First-principles data

crystal, symmetry, system, method, remark, result
α-cristobalite-like CO2, P41212, "(001) slab, 7.1 Å thick", BLYP, doubtful: it includes the strain energy of another functional's geometry, surface formation energy -0.93 J/m^2
Ac, -, "(110) slab, approx. thickness 10 Å, Pb instead of the outermost Ac", rev-vdW-DF2, doubtful, N(E) within ~0.2 eV of EF 1.364 states/eV per atom
cubic TiPdSi, F-43m, "(110) slab, 4.1 Å thick", WC, -, E_vac − E_VBM 4.06 eV
trigonal IrPtO4, P-3m1, "neutral missing oxygen atom (next to 3 Ir), 24 atoms per supercell, pure elements as reference", SevenNet-0 (machine-learned potential), doubtful: it includes the strain energy of another functional's geometry, defect formation energy 3.23 eV
quaternary Heusler MnFeCoSi, -, "neutral missing manganese atom, 32 atoms per supercell, pure elements as reference", DFT-LDA, -, defect formation energy 0.63 eV
stannite Cu2HgSnSe4, -, "neutral missing selenium atom, 32 atoms per supercell, pure elements as reference", PW91, doubtful: it includes the strain energy of another functional's geometry, defect formation energy 1.24 eV
Ti2Pt2GeSi, R3m, "(11-20) surface, 8.3 Å film", MACE-MPA-0+D3(BJ) (machine-learned potential), -, surface formation energy 2.29 J/m^2
cubic Li4Zn4As3P, P-43m, -, DFT (PBE), doubtful, average ε∞ 12.52; orientationally averaged refractive index in the long-wavelength limit 3.538